{"compound": "nickel monoaluminide (NiAl)", "space_group": "Pm-3m", "system": "(110)[001] shear with a fixed superimposed hydrostatic pressure of 4 GPa, other stresses relaxed to their hydrostatic values, stress and strain in excess of the hydrostatic preload", "method": "r2SCAN", "remark": "past the first instability in r2SCAN", "strain enthalpy (at 21% shear strain) [meV/atom]": 187.9, "strain enthalpy (at 24.5% shear strain) [meV/atom]": 238.7, "strain enthalpy (at 28% shear strain) [meV/atom]": 289.8, "strain enthalpy (at 31.5% shear strain) [meV/atom]": 339.5}